Relaxed structures from a DFT study of C on Si's site near the interface of nitrided SiO2 on the polar faces of 4H-SiC

They can include metastable forms and reference structures, such as a clean host or a free molecule. Learned potentials proposed many of the starting structures, and made any amorphous part.

A periodic cell (C167H6N26O124Si243, charge -2), relaxed in HSE06:
566
Lattice="10.6704 11.089 0 -11.524 11.089 0 -0.4669 -0.38 26.8402" pbc="T T T"
C 7.564 11.749 0.595
C -3.496 11.776 0.581
C 3.337 7.316 0.729
C -9.491 13.136 0.735
C 1.644 13.129 0.705
C -5.158 17.703 0.743
C 2.899 18.381 0.712
C -0.195 19.029 0.706
C -0.978 2.925 0.797
C -4.742 6.522 0.787
C -1.351 14.022 0.822
C 1.203 5.06 0.861
C 0.27 8.083 0.863
N -2.688 8.787 0.944
N 8.401 8.792 0.933
N -5.661 9.562 0.91
N 5.426 9.567 0.932
C 0.813 16.145 0.884
N -0.965 22.052 0.932
N -1.832 5.839 1.003
N -8.625 10.244 0.976
N 2.485 10.261 0.978
N -0.52 10.99 0.956
N -6.493 12.458 0.961
N 4.607 12.467 0.962
N -4.35 14.648 1.033
N 6.686 14.698 0.994
N -7.355 15.339 0.988
N 3.786 15.372 0.997
N -2.258 16.909 1.031
Si -5.666 15.857 1.208
Si -6.041 7.858 1.329
Si -3.947 9.995 1.295
Si 7.111 9.997 1.315
Si -1.755 12.212 1.347
Si 9.31 12.216 1.333
Si -1.457 20.377 1.327
Si 0.762 3.349 1.42
Si -2.292 4.165 1.432
Si 2.946 5.521 1.387
Si -0.114 6.377 1.379
Si -3.014 7.084 1.42
Si 5.017 7.874 1.375
Si 1.962 8.545 1.353
Si -0.967 9.272 1.357
Si -6.93 10.758 1.394
Si 4.15 10.753 1.398
Si -9.931 11.412 1.387
Si 1.182 11.401 1.386
Si -4.806 12.972 1.385
Si 6.273 12.991 1.377
Si -7.759 13.673 1.379
Si 3.356 13.668 1.378
Si 0.381 14.404 1.431
Si 2.544 16.605 1.445
Si -3.45 18.178 1.436
Si 1.593 19.638 1.35
Si -2.711 15.202 1.468
Si 5.438 15.866 1.458
Si -0.566 17.331 1.49
C -6.087 7.778 3.235
C -3.957 10.038 3.224
C 7.15 10.027 3.231
C -1.828 12.234 3.25
C 9.272 12.222 3.235
C -5.65 15.938 3.206
C 1.584 19.584 3.249
C -1.378 20.326 3.237
C 0.752 3.337 3.294
C -2.248 4.096 3.306
C 2.891 5.575 3.281
C -0.107 6.301 3.3
C -3.101 7.062 3.3
C 5.025 7.791 3.264
C 2.041 8.52 3.283
C -0.985 9.283 3.288
C -6.943 10.734 3.28
C 4.166 10.742 3.289
C -9.931 11.467 3.275
C 1.173 11.474 3.28
C -4.799 12.942 3.271
C 6.305 12.95 3.267
C -7.802 13.679 3.273
C 3.303 13.683 3.278
C 0.344 14.421 3.305
C -2.666 15.18 3.328
C 5.445 15.921 3.323
C 2.474 16.656 3.314
C -0.528 17.376 3.339
C -3.525 18.15 3.301
Si 0.314 1.615 3.891
Si 2.463 3.845 3.897
Si -0.53 4.591 3.906
Si -3.518 5.337 3.927
Si 4.601 6.058 3.876
Si 1.6 6.805 3.894
Si -1.38 7.553 3.906
Si -4.375 8.304 3.879
Si 6.718 8.299 3.896
Si -7.372 9.009 3.884
Si 3.726 9.014 3.904
Si 0.737 9.736 3.892
Si -2.251 10.5 3.888
Si 8.856 10.489 3.867
Si -5.237 11.233 3.902
Si 5.867 11.234 3.901
Si -8.223 11.966 3.906
Si 2.877 11.959 3.91
Si -0.11 12.692 3.901
Si -3.104 13.446 3.908
Si 8 13.454 3.897
Si -6.082 14.209 3.863
Si 5.017 14.181 3.91
Si 2.045 14.918 3.924
Si -0.956 15.647 3.936
Si -3.972 16.415 3.9
Si 4.174 17.155 3.922
Si 1.181 17.877 3.922
Si -1.818 18.626 3.922
Si 0.313 20.829 3.89
C 0.31 1.611 5.787
C 2.453 3.84 5.792
C -0.539 4.575 5.8
C -3.531 5.329 5.812
C 4.592 6.063 5.784
C 1.598 6.796 5.801
C -1.401 7.543 5.804
C -4.394 8.29 5.79
C 6.713 8.286 5.798
C -7.379 9.008 5.792
C 3.731 9.013 5.809
C 0.737 9.745 5.796
C -2.265 10.496 5.793
C 8.851 10.483 5.773
C -5.246 11.233 5.803
C 5.864 11.232 5.803
C -8.226 11.967 5.801
C 2.875 11.968 5.807
C -0.119 12.702 5.796
C -3.106 13.448 5.801
C 7.998 13.445 5.793
C -6.083 14.197 5.774
C 5.016 14.186 5.801
C 2.031 14.927 5.811
C -0.963 15.661 5.817
C -3.963 16.417 5.797
C 4.163 17.156 5.809
C 1.171 17.883 5.813
C -1.825 18.628 5.809
C 0.311 20.827 5.789
Si 0.744 3.344 6.399
Si -2.25 4.091 6.4
Si 2.885 5.57 6.399
Si -0.117 6.31 6.399
Si -3.106 7.056 6.417
Si -6.093 7.79 6.424
Si 5.005 7.782 6.418
Si 2.018 8.517 6.42
Si -0.974 9.266 6.411
Si -3.966 10.008 6.421
Si 7.141 10.002 6.417
Si -6.951 10.735 6.422
Si 4.154 10.734 6.424
Si -9.934 11.465 6.402
Si 1.163 11.462 6.403
Si -1.83 12.208 6.406
Si 9.275 12.205 6.396
Si -4.816 12.961 6.413
Si 6.293 12.954 6.419
Si -7.787 13.701 6.398
Si 3.311 13.692 6.415
Si 0.318 14.426 6.415
Si -2.688 15.18 6.404
Si -5.667 15.919 6.412
Si 5.437 15.916 6.422
Si 2.459 16.655 6.421
Si -0.545 17.395 6.417
Si -3.537 18.137 6.422
Si 1.59 19.606 6.431
Si -1.396 20.349 6.419
C -1.402 1.108 8.279
C 0.741 3.341 8.289
C -2.265 4.094 8.277
C -5.246 4.826 8.314
C 2.885 5.566 8.288
C -0.129 6.313 8.283
C -3.115 7.051 8.314
C -6.105 7.783 8.319
C 5 7.777 8.315
C -9.089 8.515 8.332
C 2.01 8.515 8.324
C -0.978 9.267 8.31
C -3.974 10.001 8.316
C 7.133 9.999 8.312
C -6.958 10.731 8.323
C 4.147 10.734 8.321
C -9.937 11.457 8.287
C 1.16 11.461 8.285
C -1.834 12.202 8.286
C -4.819 12.959 8.311
C 6.286 12.957 8.312
C -7.786 13.698 8.287
C 3.31 13.698 8.296
C 0.312 14.432 8.3
C -2.695 15.185 8.284
C -5.671 15.915 8.31
C 2.454 16.657 8.302
C -0.556 17.403 8.296
C -3.537 18.134 8.32
C -1.4 20.353 8.316
Si -1 2.844 8.86
Si -3.96 3.599 8.931
Si 1.169 5.102 8.876
Si -1.826 5.81 8.92
Si -4.824 6.552 8.94
Si 3.292 7.282 8.947
Si 0.293 8.027 8.939
Si -2.685 8.779 8.935
Si 5.424 9.496 8.944
Si 2.433 10.241 8.946
Si -11.637 10.989 8.937
Si -0.542 10.99 8.931
Si -3.539 11.726 8.936
Si 7.565 11.723 8.933
Si -6.526 12.461 8.94
Si 4.576 12.461 8.937
Si -9.484 13.173 8.882
Si 1.611 13.172 8.886
Si -1.431 13.934 8.867
Si -4.392 14.687 8.936
Si -7.375 15.42 8.94
Si 3.719 15.42 8.945
Si 0.739 16.189 8.892
Si -2.253 16.897 8.936
Si -5.249 17.636 8.945
Si -3.107 19.863 8.941
Si -7.808 7.284 8.96
Si -5.679 9.5 8.954
Si -8.667 10.24 8.961
Si -0.132 19.114 8.957
C -1.015 2.841 10.711
C 1.166 5.112 10.74
C -9.479 13.159 10.748
C 1.615 13.162 10.747
C -1.445 13.93 10.718
C -3.961 3.603 10.827
C -1.831 5.805 10.822
C -4.832 6.548 10.835
C 0.274 8.024 10.846
C -2.691 8.787 10.828
C 5.414 9.485 10.846
C -11.634 10.996 10.846
C -0.54 11 10.836
C -3.542 11.728 10.837
C 7.562 11.727 10.831
C -6.536 12.457 10.842
C 4.565 12.461 10.832
C -4.389 14.69 10.836
C 0.733 16.202 10.754
C -2.254 16.892 10.842
C -5.25 17.635 10.845
C -3.109 19.87 10.836
C -7.824 7.274 10.869
C 3.279 7.274 10.856
C -5.692 9.487 10.857
C -8.679 10.231 10.877
C 2.422 10.238 10.855
C -7.376 15.418 10.853
C 3.712 15.421 10.854
C -0.15 19.109 10.869
Si 0.731 3.341 11.134
Si 0.3 14.428 11.14
Si -1.39 1.151 11.433
Si -2.235 4.071 11.431
Si -3.115 7.053 11.415
Si 7.119 10.002 11.447
Si 4.138 10.731 11.449
Si -1.821 12.238 11.435
Si -4.83 12.967 11.447
Si 6.272 12.967 11.432
Si -2.663 15.155 11.442
Si -3.536 18.14 11.438
Si -5.242 4.824 11.466
Si 2.846 5.543 11.474
Si -0.128 6.282 11.463
Si -6.12 7.753 11.496
Si 4.982 7.752 11.491
Si -9.118 8.497 11.497
Si 1.98 8.505 11.46
Si -0.986 9.288 11.458
Si -3.986 10.005 11.454
Si -6.965 10.729 11.473
Si -9.937 11.489 11.508
Si 1.159 11.489 11.492
Si -7.822 13.693 11.464
Si 3.272 13.693 11.454
Si -5.663 15.913 11.483
Si 2.409 16.633 11.489
Si -0.552 17.369 11.495
Si -1.408 20.373 11.479
C 0.724 3.336 12.859
C 0.295 14.42 12.864
C -1.376 1.179 13.334
C -3.116 7.062 13.273
C 1.956 8.501 13.338
C -4.005 10.015 13.343
C 7.107 10.012 13.333
C 4.132 10.716 13.337
C -1.808 12.264 13.337
C -4.852 12.977 13.321
C 6.252 12.977 13.301
C -3.533 18.152 13.304
C -2.206 4.059 13.357
C -5.215 4.828 13.376
C 2.821 5.506 13.407
C -0.142 6.261 13.406
C -6.144 7.719 13.421
C 4.958 7.723 13.418
C -9.142 8.484 13.388
C -1.002 9.322 13.362
C -6.976 10.713 13.369
C -7.846 13.705 13.379
C 3.249 13.701 13.361
C -2.631 15.139 13.364
C -5.628 15.922 13.405
C 2.378 16.592 13.425
C -1.418 20.404 13.392
C -9.941 11.511 13.505
C 1.155 11.509 13.481
C -0.568 17.343 13.454
Si 0.351 1.851 13.888
Si -2.699 2.363 13.922
Si 2.201 3.746 13.873
Si -0.382 4.396 13.887
Si -3.466 5.338 13.892
Si -1.439 7.592 13.918
Si -7.427 8.98 13.945
Si 3.669 8.99 13.909
Si -2.31 10.558 13.939
Si 8.799 10.559 13.939
Si 5.825 11.251 13.926
Si -0.078 12.93 13.885
Si -3.129 13.447 13.934
Si 1.773 14.824 13.877
Si -0.81 15.471 13.897
Si -3.868 16.425 13.926
Si -6.567 5.952 14.048
Si 1.556 6.751 14.007
Si -4.41 8.264 13.959
Si 6.69 8.27 13.965
Si 0.696 9.749 14.044
Si -5.288 11.256 13.958
Si -8.2 11.985 14.027
Si 2.899 11.976 13.99
Si -6.116 14.218 14.007
Si 4.982 14.212 13.974
Si -1.857 18.678 13.968
Si 4.539 5.961 14.066
Si -10.389 9.746 14.082
Si 1.124 17.818 14.1
C 0.731 3.315 15.172
C 0.301 14.386 15.177
H -4.395 8.255 15.439
H 6.705 8.272 15.445
O -3.253 5.493 15.508
O 3.445 8.962 15.527
O -3.572 16.555 15.537
O -2.719 2.186 15.562
N -1.663 7.812 15.621
O -7.629 8.927 15.571
O -2.565 10.742 15.575
O 8.552 10.737 15.575
O 3.208 12.046 15.613
O -3.15 13.274 15.574
O 4.53 5.661 15.711
N -5.251 11.51 15.703
N 5.873 11.489 15.668
O -7.897 12.066 15.656
N 4.932 14.173 15.732
O 4.065 16.721 15.681
N -2.031 18.876 15.685
N 1.603 6.817 15.76
N 0.689 9.432 15.791
N -6.176 14.193 15.771
N 0.296 20.513 15.831
N 1.183 17.877 15.889
Si 2.087 8.442 16.245
Si -3.625 11.838 16.195
Si 7.488 11.836 16.181
H 0.72 3.289 16.26
Si -8.986 8.428 16.31
Si 4.628 12.535 16.267
Si -6.488 12.566 16.337
H 0.289 14.354 16.265
Si -2.193 6.355 16.367
Si -2.537 17.411 16.435
O -0.822 5.452 16.5
Si -0.672 8.774 16.663
Si 4.551 15.549 16.717
O -1.171 16.53 16.695
Si -1.06 19.874 16.722
Si -6.526 15.575 16.762
Si 0.538 6.237 16.983
Si 0.158 17.346 17.212
O -0.027 7.628 17.628
O -5.008 5.164 17.653
O -2.91 6.777 17.721
O -5.368 16.221 17.709
O -0.427 18.771 17.744
O -8.548 8.411 17.844
O 2.541 8.401 17.766
O -1.377 9.636 17.832
O -3.654 11.916 17.774
O 7.479 11.926 17.762
O 3.499 14.963 17.85
O -3.278 17.826 17.778
O 4.504 12.567 17.881
O -7.586 15.029 17.906
O -1.736 20.799 17.867
O -6.615 12.645 17.964
O 1.103 5.545 18.325
Si -4.216 6.263 18.516
Si -4.636 17.401 18.529
O 5.94 7.62 18.621
O -0.152 11.675 18.741
Si 3.562 13.595 18.737
O 0.641 16.73 18.662
O -5.12 7.571 18.822
O 2.083 12.972 18.849
O 0.265 0.661 18.906
Si -7.527 13.699 18.855
O -8.993 13.038 19.003
Si -1.108 10.444 19.203
Si 7.148 11.416 19.247
Si 2.412 8.753 19.323
O -5.062 10.25 19.35
O 5.99 10.274 19.265
Si 9.994 10.475 19.277
Si -3.937 11.423 19.278
Si -8.658 8.818 19.39
O 2.03 10.325 19.389
O -9.056 10.383 19.42
Si 1.277 11.758 19.505
Si -9.803 11.811 19.627
Si 5.497 8.767 19.678
O -3.613 5.521 19.796
Si 0.669 6.191 19.775
Si -5.571 8.765 19.819
O 8.527 10.811 19.8
O -2.53 10.856 19.776
O 3.909 8.671 19.929
O -0.952 5.977 20.037
O 1.36 7.681 19.954
O -7.172 8.72 20.001
O -4.091 16.896 19.959
O 6.878 12.731 20.138
O -4.191 12.766 20.133
Si 0.219 17.426 20.11
O 0.972 18.888 20.128
O 4.129 13.718 20.233
O -1.419 17.284 20.31
O -7.011 13.946 20.371
O -0.399 9.82 20.549
O -0.831 20.922 20.631
Si -2.304 5.365 20.741
O -2.607 14.898 20.798
Si -2.778 16.522 20.831
O 1.373 5.261 20.864
O 6.24 8.364 21.037
O -2.283 3.75 21.07
O 0.95 11.983 21.081
O -10.085 11.936 21.225
O -4.94 8.418 21.254
Si -3.644 13.746 21.311
Si -3.303 2.529 21.419
O 0.787 16.691 21.45
Si 0.207 10.71 21.799
Si 4.508 13.589 21.802
Si -10.872 10.675 21.901
Si -6.416 13.844 21.895
O -4.949 14.538 21.854
O -2.693 6.264 22.01
O 5.982 14.23 22.004
O -3.417 10.308 22.173
O 7.923 9.909 22.264
O -6.104 12.29 22.269
O 4.545 12.085 22.394
O -3.163 16.931 22.354
Si 1.223 5.275 22.462
Si 6.627 8.98 22.458
O 8.013 12.584 22.488
O -2.95 12.866 22.477
Si -4.477 9.173 22.592
O 3.373 14.352 22.634
O 1.284 9.969 22.706
O -9.805 9.899 22.844
O -0.988 11.195 22.752
O -0.534 0.057 22.87
O 1.746 3.824 22.926
O -0.342 5.306 22.93
Si -2.551 11.383 23.001
O 1.999 6.539 23.091
O 5.431 9.801 23.088
Si 8.547 11.164 23.062
O -7.277 14.475 23.093
Si 0.855 16.866 23.058
O -5.726 9.893 23.305
O 6.88 7.759 23.446
Si -3.254 6.603 23.47
O 1.875 18.039 23.465
O -3.8 8.112 23.568
Si -6.219 11.396 23.61
Si 4.725 11.105 23.675
O -0.565 17.226 23.729
Si -3.904 17.47 23.665
O -4.495 5.6 23.792
O 1.38 15.519 23.758
O -7.783 11.33 23.907
Si 2.938 3.756 24.014
Si 2.745 14.725 24.066
Si 1.863 9.937 24.239
Si -9.003 10.336 24.197
O -5.056 16.405 24.224
O 3.34 10.618 24.272
Si -0.737 5.578 24.488
O -2.036 6.533 24.514
O -6.469 7.184 24.526
O 8.12 10.886 24.612
O -2.914 11.082 24.564
O 1.833 8.424 24.674
O 3.004 5.146 24.793
Si -5.718 5.775 24.826
Si 2.094 6.705 24.79
Si -8.031 7.493 24.771
O 5.652 11.766 24.85
O 3.882 15.642 24.781
O -2.858 17.69 24.849
O -8.389 9.041 24.921
O -5.363 11.982 24.864
O 2.266 13.46 24.962
O -8.987 13.631 25.03
O 1.043 11.063 25.132
Si -1.381 17.138 25.125
O -1.252 4.231 25.222
O 0.568 6.161 25.207
O -9.954 11.146 25.202
O -0.42 13.224 25.224
O -0.105 1.954 25.253
O -2.866 2.17 25.349
O -3.183 13.429 25.363
C -5.526 16.361 25.444
Si 7.126 11.785 25.549
O -1.537 15.55 25.463
Si -3.884 11.946 25.553
Si 1.037 12.602 25.65
Si 1.416 1.598 25.703
Si -1.411 2.747 25.795
Si -1.727 13.975 25.843
O -6.003 15.355 25.926
O -5.413 17.474 26.137
O 2.224 17.797 26.135
O -0.68 18.215 26.149
O -4.978 5.914 26.243
O 3.011 7.048 26.174
H 0.763 4.691 26.612
H 0.388 15.772 26.635
